Simulation summary

Task: estimate the GGA-PBEsol result for Au5Al2 (P-1).
Answer: cell parameter a 5.982 Å, b-axis length 6.453 Å and length of lattice vector c 7.444 Å

Q: What does r²SCAN give for Mg2Zn5FeSe4Te4 (P3m1, #156) (far configuration)?
A: The cell parameter a is 8.411 Å, the length of lattice vector c is 13.98 Å and the minimum Fe–Fe separation is 6.317 Å.

Task: estimate the GGA-PBEsol result for Pd substituting for Pt in Ca2Pt3Sn (R-3m) (1 in 12).
Answer: cell parameter a 5.614 Å, length of lattice vector c 12.89 Å, average nearest-neighbor distance at the 12-coordinate dopant site 2.991 Å and change in average atomic volume 0.084 %

Task: estimate the rev-vdW-DF2 result for RuInI6 (C2).
Answer: cell parameter a 7.118 Å, b-axis length 12.38 Å, length of lattice vector c 6.899 Å, calculated density 5.686 g/cm3, average nearest-neighbor distance ⟨d_NN⟩ 2.726 Å and angle β between the conventional lattice vectors a and c 110.1 deg